Simulation summary

Task: estimate the r²SCAN result for a dilute Cu solute in ZrNbC2 (R-3m).
Answer: heat of solution of Cu 2.72 eV, heat of solution of Cu at saturation 2.72 eV, change of volume by one atom of Cu 9.0 Å³ and excess of the heat at saturation over that from the element 0.00 eV

Task: estimate the r²SCAN result for a dilute solid solution of copper in monoclinic ScZr<sub>4</sub>N (C2/c, no. 15).
Answer: heat of solution of Cu 1.10 eV, heat of solution of Cu at saturation 1.63 eV, change of volume by one atom of Cu 9.7 Å³ and excess of the heat at saturation over that from the element 0.53 eV

Q: What does GGA-PBEsol give for a dilute Cu solute in ScTi5N4 (Fddd)?
A: The heat of solution of Cu is 3.07 eV, the heat of solution of Cu at saturation is 3.21 eV, the change of volume by one atom of Cu is -0.1 Å³ and the excess of the heat at saturation over that from the element is 0.14 eV.

Task: estimate the r²SCAN result for a dilute solid solution of copper in cubic Ti<sub>3</sub>VC<sub>3</sub>N (I4<sub>1</sub>32, no. 214).
Answer: heat of solution of Cu 3.34 eV, heat of solution of Cu at saturation 3.34 eV, change of volume by one atom of Cu 9.1 Å³ and excess of the heat at saturation over that from the element 0.00 eV

Q: What does r²SCAN give for a dilute Cu solute in Zr5N6 (Cmcm)?
A: The heat of solution of Cu is 0.97 eV, the heat of solution of Cu at saturation is 0.97 eV, the change of volume by one atom of Cu is 1.2 Å³ and the excess of the heat at saturation over that from the element is 0.00 eV.

Task: estimate the r²SCAN result for a dilute solid solution of copper in monoclinic FeCo<sub>3</sub>B<sub>4</sub> (Pm, no. 6).
Answer: heat of solution of Cu 0.33 eV, heat of solution of Cu at saturation 0.33 eV, change of volume by one atom of Cu 0.5 Å³ and excess of the heat at saturation over that from the element 0.00 eV

Q: What does r²SCAN give for a dilute solid solution of copper in trigonal Nb<sub>4</sub>Al<sub>4</sub>Si<sub>4</sub>C<sub>11</sub> (P3m1, no. 156)?
A: The heat of solution of Cu is 2.31 eV, the heat of solution of Cu at saturation is 2.48 eV and the change of volume by one atom of Cu is -0.6 Å³.

Task: estimate the r²SCAN result for a dilute Cu solute in ScCo2B2 (I4/mmm).
Answer: heat of solution of Cu 0.70 eV, heat of solution of Cu at saturation 0.70 eV, change of volume by one atom of Cu -0.4 Å³ and excess of the heat at saturation over that from the element 0.00 eV

Task: estimate the r²SCAN result for a dilute solid solution of copper in orthorhombic Fe<sub>6</sub>Co<sub>5</sub>Si (Imm2, no. 44).
Answer: heat of solution of Cu 0.61 eV, heat of solution of Cu at saturation 0.61 eV, change of volume by one atom of Cu 1.1 Å³ and excess of the heat at saturation over that from the element 0.00 eV

Q: What does r²SCAN give for a dilute solid solution of copper in trigonal Ti<sub>2</sub>VC<sub>3</sub> (P-3m1, no. 164)?
A: The heat of solution of Cu is 2.65 eV, the heat of solution of Cu at saturation is 2.65 eV, the change of volume by one atom of Cu is 9.4 Å³ and the excess of the heat at saturation over that from the element is 0.00 eV.

Task: estimate the r²SCAN result for a dilute solid solution of copper in cubic ordered W<sub>0.75</sub>Mo<sub>0.25</sub> (Fm-3m, no. 225).
Answer: heat of solution of Cu 1.39 eV, heat of solution of Cu at saturation 1.39 eV, change of volume by one atom of Cu -3.1 Å³ and excess of the heat at saturation over that from the element 0.00 eV

Task: estimate the r²SCAN result for a dilute solid solution of copper in rhombohedral Sc<sub>6</sub>Ti<sub>7</sub>N<sub>12</sub> (R-3, no. 148).
Answer: heat of solution of Cu 3.13 eV, heat of solution of Cu at saturation 3.13 eV, change of volume by one atom of Cu 2.0 Å³ and excess of the heat at saturation over that from the element 0.00 eV

Task: estimate the r²SCAN result for a dilute solid solution of copper in rhombohedral TiVB<sub>2</sub>C (R3m, no. 160).
Answer: heat of solution of Cu 2.15 eV, heat of solution of Cu at saturation 2.15 eV, change of volume by one atom of Cu 9.0 Å³ and excess of the heat at saturation over that from the element 0.00 eV

Q: What does r²SCAN give for a dilute Cu solute in WMo3 (Fm-3m)?
A: The heat of solution of Cu is 1.15 eV, the heat of solution of Cu at saturation is 1.15 eV, the change of volume by one atom of Cu is -3.4 Å³ and the excess of the heat at saturation over that from the element is 0.00 eV.

Task: estimate the GGA-PBEsol result for a dilute Cu solute in ScTi4N4 (C2/m).
Answer: heat of solution of Cu 2.98 eV, heat of solution of Cu at saturation 3.12 eV, change of volume by one atom of Cu 0.6 Å³ and excess of the heat at saturation over that from the element 0.14 eV